r2SCAN meta-GGA run on TiRhAs (space group F-43m), at 300 K finished: median mean free path of heat-carrying phonons = 70 nm, median speed of heat-carrying phonons = 2.7 km s⁻¹, median phonon lifetime (heat-carrying modes) = 21 ps
r2SCAN+rVV10 run on Ba3GaS4Cl (space group Pnma), at 300 K finished: median mean free path of heat-carrying phonons = 19 nm, median speed of heat-carrying phonons = 2.0 km s⁻¹, median phonon lifetime (heat-carrying modes) = 7.9 ps
r2SCAN+rVV10 run on ordered Hg0.25Zn0.75Te (space group Pmn2_1, orthorhombic), absolute temperature 300 K finished: median mean free path of heat-carrying phonons = 71 nm, median speed of heat-carrying phonons = 1.6 km s⁻¹, median phonon lifetime (heat-carrying modes) = 50 ps
r2SCAN meta-GGA run on cubic Cu3B7O13Br, absolute temperature 300 K finished: median mean free path of heat-carrying phonons = 2.8 nm, median speed of heat-carrying phonons = 3.0 km s⁻¹, median phonon lifetime (heat-carrying modes) = 1.2 ps